{"formula": "NbCr3C4", "sg": "Fmm2, orthorhombic", "xc": "r2SCAN+rVV10", "remark": "doubtful: it includes the strain energy of another functional's geometry", "E_form [eV atom⁻¹]": 0.03}
{"formula": "ZrCoGa5", "sg": "P4/mmm, tetragonal", "xc": "PBEsol", "E_form [eV atom⁻¹]": -0.48}